First-principles data

Q: What does PET-MAD-S 1.6 (machine-learned potential) give for B2 TaMo (1 + 1 superlattice)?
A: The V/N is 16.8 Å^3/atom.

Task: estimate the DFT (PBEsol) result for In2MgZnSi2N6 (P1) (1 + 1 superlattice) (remark: doubtful).
Answer: directionally averaged hole effective mass (harmonic mean) 0.901 m_0

Task: estimate the DFT (PBEsol) result for HfZrS2TeSe (P3m1) (2 + 2 superlattice).
Answer: calculated E_gap 0.00 eV

Q: What does DFT (PBEsol) give for HfTiNb2N4 (P2/m)?
A: The DOS within ~0.4 eV of EF is 0.402 states/eV per atom.

Q: What does MACE-MPA-0 (machine-learned potential) give for Ag2AlInTe4 (P2221) (2 + 2 superlattice)?
A: The formation energy is -0.35 eV/atom.

Q: What does PBE+D3(BJ) give for 1T-HfS2 (P-3m1)?
A: The incompressibility is 41 GPa.
When it is measured, the bulk modulus is 31.9 GPa.

Task: estimate the DFT (r2SCAN) result for Nb2Mo4IrPt (Pm).
Answer: unit-cell parameter a 5.040 Å, b-axis lattice constant 5.025 Å, c-axis lattice parameter 5.052 Å, calculated density 12.42 g/cm3, average nearest-neighbor distance 2.564 Å and β angle of the conventional unit cell 90.47 degrees

Task: estimate the DFT (PBE) result for MoWO6 (Fm-3m) (1 + 1 superlattice).
Answer: formation energy -2.01 eV/atom

Task: estimate the DFT (PBE) result for rocksalt HfN (Fm-3m).
Answer: calculated E_gap 0.00 eV
Measurements on it find a band gap of 0 eV (a metal, no gap).

Q: What does DFT (PBE) give for Rb2Au6P2IBr (P3m1) (1 + 1 superlattice)?
A: The V/N is 34.0 Å^3/atom.

Q: What does PET-OMat-S (machine-learned potential) give for HgZnS2 (P6_3mc)?
A: The formation energy is -0.43 eV/atom.

Task: estimate the DFT (r2SCAN) result for Cd3HgSeSTe2 (P3m1) (1 + 1 superlattice) (remark: doubtful: it includes the strain energy of another functional's geometry).
Answer: formation energy -0.52 eV/atom